DFT results

compound; system; theory; remark; q_Bader(attacked Te) [e]; QTAIM charge of the leaving O atom [e]; atoms-in-molecules (AIM) net charge of the molecule's fluorine [e]; Bader charge q(H) of the transferred atom [e]
non-crystalline TeO2; reaction Te-O + HF → Te-F + H-O of one molecule with one Te-O bond, in the final state of the reaction at Te in 4-fold O coordination, cleaving a typical 2.13 Å bond to O that linked 2 Te at an angle of 132°; r2SCAN+rVV10; "a learned potential made the glass; other bonds change too; the molecule splits at another bond first; the attacked bond doesn't fully break"; 2.41; -1.22; -0.75; 0.66